Calculated properties

Within r2SCAN, La2Sn (space group Pnma, No. 62) is found to have a 5p orbital population per Sn atom (occupied states) of 2.9 and a normalized first moment of the occupied Sn 5p projected density of states about EF of -1.74 eV.
Within r²SCAN+rVV10, RbKSeS (space group P3m1, No. 156) is found to have a 4p orbital population per Rb atom (occupied states) of 6.0, a band center ε_4p − E_VBM of occupied Rb states of -10.95 eV, a 3p orbital population per K atom (occupied states) of 6.0, a band center ε_3p − E_VBM of occupied K states of -13.42 eV, a 4p orbital population per Se atom (occupied states) of 4.8 and a band center ε_4p − E_VBM of occupied Se states of -1.73 eV.
Within r2SCAN, Li6NI2Br (space group I4/m, No. 87) is found to have a 2p orbital population per N atom (occupied states) of 5.1, a band center ε_2p − E_VBM of occupied N states of -0.18 eV, a 5p orbital population per I atom (occupied states) of 5.6, a band center ε_5p − E_VBM of occupied I states of -2.97 eV, a 4p orbital population per Br atom (occupied states) of 5.7 and a band center ε_4p − E_VBM of occupied Br states of -3.72 eV.
Cs2Ti6O13 (space group C2/m, No. 12) was studied in r2SCAN, where its 5p orbital population per Cs atom (occupied states) equals 5.9, its band center ε_5p − E_VBM of occupied Cs states equals -6.04 eV, its 3d orbital population per Ti atom (occupied states) equals 2.0, its band center ε_3d − E_VBM of occupied Ti states equals -3.02 eV, its 2p orbital population per O atom (occupied states) equals 4.9 and its band center ε_2p − E_VBM of occupied O states equals -2.24 eV.
Within r²SCAN+U, CrMoF6 (space group R-3, No. 148) is found to have a 3d orbital population per Cr atom (occupied states) of 3.8, a band center ε_3d − E_VBM of occupied Cr states of -2.67 eV, a 4d orbital population per Mo atom (occupied states) of 3.8, a band center ε_4d − E_VBM of occupied Mo states of -2.27 eV, a 2p orbital population per F atom (occupied states) of 5.6 and a band center ε_2p − E_VBM of occupied F states of -4.45 eV.
Within r²SCAN+rVV10, Ag2InPaI8 (space group P-1, No. 2) is found to have a 5f orbital population per Pa atom (occupied states) of 1.7, a band center ε_5f − E_VBM of occupied Pa states of -1.86 eV, a 5p orbital population per I atom (occupied states) of 5.2 and a band center ε_5p − E_VBM of occupied I states of -2.57 eV.
Within r2SCAN, Ca2MgRh3 (space group P63/mmc) is found to have a 4d orbital population per Rh atom (occupied states) of 8.7 and a normalized first moment of the occupied Rh 4d projected density of states about EF of -1.92 eV.
Sr2YbCu2O4Cl2 (space group I4/mmm) was studied in r²SCAN+U, where its 2p orbital population per O atom (occupied states) equals 5.1, its normalized first moment of the occupied O 2p projected density of states about EF equals -4.07 eV, its 3p orbital population per Cl atom (occupied states) equals 5.7 and its normalized first moment of the occupied Cl 3p projected density of states about EF equals -4.90 eV.
La2ScGe2 (space group Immm, No. 71) was studied in r2SCAN, where its 5d orbital population per La atom (occupied states) equals 2.2, its normalized first moment of the occupied La 5d projected density of states about EF equals -1.72 eV, its 4f orbital population per La atom (occupied states) equals 0.1, its normalized first moment of the occupied La 4f projected density of states about EF equals -1.40 eV, its 3d orbital population per Sc atom (occupied states) equals 1.7 and its normalized first moment of the occupied Sc 3d projected density of states about EF equals -1.50 eV.
Within r2SCAN, Gd3Co11B4 (space group P6/mmm, No. 191) is found to have a 2p orbital population per B atom (occupied states) of 2.7 and a normalized first moment of the occupied B 2p projected density of states about EF of -3.99 eV.
Within r²SCAN+rVV10, KCuHgS2 (space group P2/c, No. 13) is found to have a 3p orbital population per S atom (occupied states) of 5.1 and a band center ε_3p − E_VBM of occupied S states of -2.62 eV.
Mg15In4Sn (space group P4/mmm, No. 123) was studied in r2SCAN, where its 5s orbital population per In atom (occupied states) equals 1.7, its normalized first moment of the occupied In 5s projected density of states about EF equals -5.60 eV, its 5p orbital population per In atom (occupied states) equals 3.6, its normalized first moment of the occupied In 5p projected density of states about EF equals -2.48 eV, its 5s orbital population per Sn atom (occupied states) equals 1.8 and its normalized first moment of the occupied Sn 5s projected density of states about EF equals -7.48 eV.
Rb2RhTe3O12 (space group R-3m, No. 166) was studied in r2SCAN, where its 5p orbital population per Te atom (occupied states) equals 1.2, its band center ε_5p − E_VBM of occupied Te states equals -6.91 eV, its 2p orbital population per O atom (occupied states) equals 4.9 and its band center ε_2p − E_VBM of occupied O states equals -3.65 eV.
Within r2SCAN, Ba2Ru3O9(OH) (space group P212121) is found to have a 1s orbital population per H atom (occupied states) of 0.3 and a band center ε_1s − E_VBM of occupied H states of -6.75 eV.
Within r2SCAN, Ti2Rh9Sn (space group P4/mmm, No. 123) is found to have a 5p orbital population per Sn atom (occupied states) of 2.5 and a normalized first moment of the occupied Sn 5p projected density of states about EF of -4.39 eV.
Within r2SCAN, La2Au4Ge3Sb (space group P-4m2, No. 115) is found to have a 5d orbital population per La atom (occupied states) of 2.1, a normalized first moment of the occupied La 5d projected density of states about EF of -2.70 eV, a 4f orbital population per La atom (occupied states) of 0.2, a normalized first moment of the occupied La 4f projected density of states about EF of -1.87 eV, a 5d orbital population per Au atom (occupied states) of 9.6 and a normalized first moment of the occupied Au 5d projected density of states about EF of -5.25 eV.
Within r²SCAN+rVV10, C13H13AgN4O4S (space group P-1, No. 2) is found to have a 4d orbital population per Ag atom (occupied states) of 9.9, a band center ε_4d − E_VBM of occupied Ag states of -2.27 eV, a 2p orbital population per C atom (occupied states) of 2.7, a band center ε_2p − E_VBM of occupied C states of -5.24 eV, a 2p orbital population per O atom (occupied states) of 4.5 and a band center ε_2p − E_VBM of occupied O states of -3.94 eV.
Within r2SCAN, Ag12GaAl3 (space group P4/mmm) is found to have a 3p orbital population per Al atom (occupied states) of 2.6 and a normalized first moment of the occupied Al 3p projected density of states about EF of -3.51 eV.
Sr2CoGaO5 (space group Cmc2_1, No. 36) was studied in r²SCAN+U, where its 2p orbital population per O atom (occupied states) equals 5.1 and its band center ε_2p − E_VBM of occupied O states equals -2.06 eV.
La2AgAuSn2 (space group P3m1, No. 156) was studied in r2SCAN, where its 5d orbital population per La atom (occupied states) equals 2.1, its normalized first moment of the occupied La 5d projected density of states about EF equals -2.71 eV, its 4f orbital population per La atom (occupied states) equals 0.2, its normalized first moment of the occupied La 4f projected density of states about EF equals -2.08 eV, its 4d orbital population per Ag atom (occupied states) equals 9.7 and its normalized first moment of the occupied Ag 4d projected density of states about EF equals -5.44 eV.
Within r2SCAN, Ca2UHfN4 (space group P2/m) is found to have a 6d orbital population per U atom (occupied states) of 1.9, a normalized first moment of the occupied U 6d projected density of states about EF of -4.39 eV, a 5f orbital population per U atom (occupied states) of 2.8, a normalized first moment of the occupied U 5f projected density of states about EF of -1.74 eV, a 5d orbital population per Hf atom (occupied states) of 2.0 and a normalized first moment of the occupied Hf 5d projected density of states about EF of -4.18 eV.
Ba4As2Te (space group I4_1/amd, No. 141) was studied in r²SCAN+rVV10, where its 5s orbital population per Te atom (occupied states) equals 1.9, its band center ε_5s − E_VBM of occupied Te states equals -10.71 eV, its 5p orbital population per Te atom (occupied states) equals 5.4 and its band center ε_5p − E_VBM of occupied Te states equals -2.51 eV.
TlFePaO5 (space group P-1) was studied in r²SCAN+U, where its 6s orbital population per Tl atom (occupied states) equals 1.4, its band center ε_6s − E_VBM of occupied Tl states equals -3.69 eV, its 6p orbital population per Tl atom (occupied states) equals 0.6, its band center ε_6p − E_VBM of occupied Tl states equals -3.26 eV, its 3d orbital population per Fe atom (occupied states) equals 5.7 and its band center ε_3d − E_VBM of occupied Fe states equals -5.66 eV.
Sr2PdAu3Ga4 (space group P-4m2) was studied in r2SCAN, where its 4p orbital population per Ga atom (occupied states) equals 2.4 and its normalized first moment of the occupied Ga 4p projected density of states about EF equals -2.96 eV.